Formula & Symmetry & Case & Functional & Remark & Result \\
\hline
amorphous SiO2 with 4.1 OH groups/nm² & - & Cl atom (bonded to Nb; Cl-Nb 2.33 Å; one of 4 alike) of intact adsorbed NbCl5, θ = 0.69 nm⁻² & HSE06 ΔSCF on r2SCAN+rVV10 geometries & not checked against measurements; one small patch, and a learned potential made the glass; the surface is metastable, as it has a lower form & Cl 2p3/2 core-level shift vs. the mean of the 5 Cl atoms bonded to Nb in gas-phase NbCl5 -1.35 eV \\
monoclinic HfO2 & No. 14 & magnesium at the hafnium position adjacent to titanium at the hafnium position (MgHf–TiHf), charge -1, spin 1/2, about C1 symmetry, nucleus: O with 3 Hf at 2.05 to 2.19 Å, 2.61 Å from the atom with the most spin & HSE06 & this charge is never the stable one; the sign means little, as η is near 1 & ¹⁷O quadrupolar coupling constant C_Q 1.55 MHz; nuclear quadrupole coupling asymmetry η 0.95 \\